Calculated properties

crystal	symmetry	theory	result
hexagonal DyMnGa	P-62m	r2SCAN meta-GGA	nearest neighbours (Mn–Ga) 2.69 Å; nearest neighbours (Dy–Ga) 2.98 Å
cubic Y4CoGa12	Im-3m	r2SCAN meta-GGA	nearest neighbours (Co–Ga) 2.42 Å; nearest neighbours (Ga–Ga) 2.81 Å; nearest neighbours (Y–Ga) 3.01 Å
monoclinic ScHfFe2Al4	Pm	r2SCAN meta-GGA	nearest neighbours (Fe–Al) 2.46 Å; nearest neighbours (Hf–Fe) 2.69 Å; nearest neighbours (Sc–Fe) 2.69 Å
trigonal TiTa3Cr8	P3m1	r2SCAN meta-GGA	nearest neighbours (Cr–Cr) 2.38 Å; nearest neighbours (Ta–Cr) 2.82 Å; nearest neighbours (Ti–Cr) 2.83 Å